r2SCAN-D4//ωB97X-D3(BJ) run on dissociative electron capture by gaseous GaH(NH2) to form the GaH⁻ anion and neutral NH2 (remark: not checked against measurements) finished: thermochemical threshold energy at 0 K = 1.97 eV
ωB97M-V//ωB97X-D3(BJ) run on gas-phase dissociative ionization e⁻ + Al(iBu)Cl2 → AlCl2 + iBu⁺ (rearranged) + 2 e⁻ (remark: not checked against measurements) finished: thermochemical threshold energy at 0 K = 9.86 eV
ωB97M-V//ωB97X-D3(BJ) run on gas-phase dissociative ionization e⁻ + Al(NEtMe)2 → Al(NEtMe)⁺ + NEtMe + 2 e⁻ (remark: not checked against measurements) finished: thermochemical threshold energy at 0 K = 9.40 eV
ωB97M-V//ωB97X-D3(BJ) run on the gas-phase dissociative electron attachment e⁻ + WCl5(OiPr) → WCl4(OiPr)⁻ + Cl (remark: not checked against measurements; far from the other functionals) finished: thermochemical threshold energy at 0 K = -0.87 eV
ωB97M-V//ωB97X-D3(BJ) run on gas-phase dissociative electron attachment e⁻ + BMe2Et → BMeEt + CH3⁻ (remark: not checked against measurements) finished: thermochemical threshold energy at 0 K = 4.42 eV
r2SCAN-D4//ωB97X-D3(BJ) run on the gas-phase dissociative electron attachment e⁻ + SiMe2(SiMe3) → SiMe(SiMe3) + CH3⁻ (remark: not checked against measurements) finished: thermochemical threshold energy at 0 K = 3.17 eV
r2SCAN-D4//ωB97X-D3(BJ) run on dissociative electron capture by gaseous CF3CHF to give CF3CH⁻ and atomic fluorine, parent molecule: 1,2,2,2-tetrafluoroethyl radical (remark: not checked against measurements) finished: thermochemical threshold energy at 0 K = 3.23 eV
r2SCAN-D4//ωB97X-D3(BJ) run on the gas-phase dissociative ionization e⁻ + GeMe3(CH2Ph) → GeMe3 + CH2Ph⁺ + 2 e⁻ (remark: not checked against measurements) finished: thermochemical threshold energy at 0 K = 10.03 eV
ωB97M-V//ωB97X-D3(BJ) run on gas-phase dissociative electron attachment e⁻ + SiMe(NCO) → SiMe + NCO⁻ (remark: not checked against measurements) finished: thermochemical threshold energy at 0 K = 1.38 eV
B2GP-PLYP-D3(BJ)//ωB97X-D3(BJ) run on the gas-phase dissociative ionization e⁻ + H3PO4 → HOPO2OH + H⁺ + 2 e⁻, parent molecule: phosphoric acid (remark: not checked against measurements) finished: thermochemical threshold energy at 0 K = 18.35 eV
B2GP-PLYP-D3(BJ)//ωB97X-D3(BJ) run on the gas-phase ion-pair formation e⁻ + InEt2Cl → InEt2⁺ + Cl⁻ + e⁻ (remark: not checked against measurements) finished: thermochemical threshold energy at 0 K = 6.44 eV
B2GP-PLYP-D3(BJ)//ωB97X-D3(BJ) run on dissociative electron capture by gaseous CoCl2(OH) to form the CoCl2⁻ anion and neutral OH (remark: not checked against measurements; spin-contaminated) finished: thermochemical threshold energy at 0 K = -0.94 eV
ωB97M-V//ωB97X-D3(BJ) run on Br⁻ production by DEA to gas-phase ReBr4 with ReBr3 as the neutral fragment (remark: not checked against measurements) finished: thermochemical threshold energy at 0 K = -0.69 eV
PBE0-D3(BJ)//ωB97X-D3(BJ) run on the gas-phase dissociative electron attachment e⁻ + C2F3Cl → CFCl⁻ + CF2, parent molecule: chlorotrifluoroethylene (remark: not checked against measurements) finished: thermochemical threshold energy at 0 K = 2.70 eV
r2SCAN-D4//ωB97X-D3(BJ) run on gas-phase ion-pair formation e⁻ + InMe(PH3) → In(PH3)⁺ + CH3⁻ + e⁻ (remark: not checked against measurements) finished: thermochemical threshold energy at 0 K = 7.47 eV
CCSD(T)//ωB97X-D3(BJ) run on VO(NH2)⁺ + NH2 + 2e⁻ channel in electron ionization of gas-phase VO(NH2)2 (remark: not checked against measurements; some of this molecule's thresholds have a large triples correction) finished: thermochemical threshold energy at 0 K = 11.58 eV
CCSD(T)//ωB97X-D3(BJ) run on gas-phase dissociative electron attachment e⁻ + Se(vinyl)Cl → Se(vinyl) + Cl⁻ (remark: not checked against measurements) finished: thermochemical threshold energy at 0 K = -1.01 eV
r2SCAN-D4//ωB97X-D3(BJ) run on dipolar dissociation (DD) channel e⁻ + LuH2 → H⁻ + [LuH]⁺ + e⁻ (gas phase) (remark: not checked against measurements) finished: thermochemical threshold energy at 0 K = 8.41 eV
PBE0-D3(BJ)//ωB97X-D3(BJ) run on gas-phase dissociative ionization e⁻ + AlH2(nPr) → AlH(nPr)⁺ + H + 2 e⁻ (remark: not checked against measurements) finished: thermochemical threshold energy at 0 K = 9.64 eV
ωB97M-V//ωB97X-D3(BJ) run on gas-phase dissociative ionization e⁻ + TaCl5(SMe2) → TaCl4(SMe2)⁺ + Cl + 2 e⁻ (remark: not checked against measurements) finished: thermochemical threshold energy at 0 K = 10.27 eV
PBE0-D3(BJ)//ωB97X-D3(BJ) run on the gas-phase dissociative ionization e⁻ + ZrF(OH)2 → Zr(OH)2 + F⁺ + 2 e⁻ (remark: not checked against measurements; a ground state's spin is unsure) finished: thermochemical threshold energy at 0 K = 24.24 eV
ωB97M-V//ωB97X-D3(BJ) run on I⁻ production by DEA to gas-phase GeBr2I with GeBr2 as the neutral fragment (remark: not checked against measurements) finished: thermochemical threshold energy at 0 K = -2.16 eV
r2SCAN-D4//ωB97X-D3(BJ) run on the gas-phase dissociative ionization e⁻ + SnCl(OH) → SnCl⁺ + OH + 2 e⁻ (remark: not checked against measurements) finished: thermochemical threshold energy at 0 K = 11.19 eV
r2SCAN-D4//ωB97X-D3(BJ) run on the gas-phase dissociative electron attachment e⁻ + Te(vinyl)2 → Te(vinyl) + C2H3⁻ (remark: not checked against measurements) finished: thermochemical threshold energy at 0 K = 1.96 eV
B2GP-PLYP-D3(BJ)//ωB97X-D3(BJ) run on dissociative electron capture by gaseous W(CO)4(N2) to form the W(CO)3(N2)⁻ anion and neutral CO (remark: not checked against measurements) finished: thermochemical threshold energy at 0 K = 0.26 eV
r2SCAN-D4//ωB97X-D3(BJ) run on gas-phase ion-pair formation e⁻ + WF5(SMe) → WF5⁻ + SMe⁺ + e⁻ (remark: not checked against measurements) finished: thermochemical threshold energy at 0 K = 9.60 eV
PBE0-D3(BJ)//ωB97X-D3(BJ) run on SiCl⁺ + NH3 + 2e⁻ channel in electron ionization of gas-phase SiCl(NH3) (remark: not checked against measurements) finished: thermochemical threshold energy at 0 K = 8.40 eV
ωB97M-V//ωB97X-D3(BJ) run on gas-phase dissociative ionization e⁻ + MoCp2(NH2) → MoCp2 + NH2⁺ + 2 e⁻ (remark: not checked against measurements) finished: thermochemical threshold energy at 0 K = 13.44 eV
PBE0-D3(BJ)//ωB97X-D3(BJ) run on dissociative electron capture by gaseous SOF2 to give SOF⁻ and atomic fluorine (remark: not checked against measurements) finished: thermochemical threshold energy at 0 K = 2.66 eV
B2GP-PLYP-D3(BJ)//ωB97X-D3(BJ) run on gas-phase dissociative electron attachment e⁻ + AlMe2Et → AlMe2 + C2H5⁻ (remark: not checked against measurements) finished: thermochemical threshold energy at 0 K = 3.54 eV
B2GP-PLYP-D3(BJ)//ωB97X-D3(BJ) run on the gas-phase dissociative ionization e⁻ + GeCl2(SMe2) → GeCl(SMe2) + Cl⁺ + 2 e⁻ (remark: not checked against measurements) finished: thermochemical threshold energy at 0 K = 16.89 eV
ωB97M-V//ωB97X-D3(BJ) run on the gas-phase ion-pair formation e⁻ + Au(CNMe) → Au⁺ + CNMe⁻ (as loosely held pieces) + e⁻, CNMe: methyl isocyanide (remark: not checked against measurements) finished: thermochemical threshold energy at 0 K = 9.98 eV